compound	symmetry	case	method	E_form [eV]
Mg₂Cd₃Se₃Te₂	No. 8	V_{Te}× center (next to 1 Cd and 3 Mg), 30-site supercell, all Δμ = 0 relative to the elemental phases	PET-OMat-S+D3(BJ) (machine-learned potential)	2.75